Calculated properties

amorphous phase of In-Ga-Zn-O with 2:1:3 cation stoichiometry, Zn atom (bonded to 4 O; to 5 O without the defect; 2.65 Å from the defect) at interstitial H (charge -1; as a hydroxyl; nearest metals Zn at 2.3 Å, In at 2.5 Å, Zn at 2.6 Å, In at 2.8 Å and In at 2.8 Å)
functional: HSE06 on r2SCAN geometries
remark: such values missed their lab check; a learned potential made the glass; it may ionize in a larger cell; metals trap two of the electrons, and in HSE06 such forms are almost never as stable as charge +1
⁶⁷Zn quadrupolar coupling constant C_Q: 35.2 MHz